Simulation summary

Compound & Space group & Case & Method & Result \\
\hline
ordered Ba$_{0.5}$Sr$_{0.5}$Ga$_{2}$O$_{4}$ & No. 44 & neutral gallium vacancy defect, 28-atom simulation cell & r²SCAN+D3(BJ)-ATM & total magnetization of the cell 3 Bohr magnetons; maximum atom-resolved spin moment 0.723 Bohr magnetons \\
sodium thallium aluminum fluoride NaTl$_{2}$AlF$_{6}$ & No. 225 & (110) slab, film thickness 11.7 Å & DFT-PBEsol & surface energy σ 0.34 J m-2 \\
SnGe10Si & P3m1 & neutral Si-on-Sn antisite, 48-atom cell, from the pure elements & DFT-PBEsol & defect formation energy -0.21 eV \\
TiNi$_{2}$ intermetallic & No. 194 & (10$\bar{1}$0) slab, film thickness 8.1 Å & PET-OMat-S (machine-learned potential) & surface energy σ 2.17 J m-2 \\